Computed values

| formula | space group | system | method | remark | classical hole capture barrier at charge -2 from the configuration coordinate diagram [eV] |
|---|---|---|---|---|---|
| monoclinic HfO2 | P21/c | N on O's site next to interstitial H, on the O site with 4 Hf neighbours at a mean 2.20 Å, net spin 1 μB at charge -1 and 0 μB at charge -2, in a metastable form at charge -1 | DD-r2SCAN | one charge is never the lowest (negative U); the pair isn't bound at some charges; the host also self-traps holes; from an extrapolated curve; such barriers missed their lab check, and real ones can be far lower | 0.72 |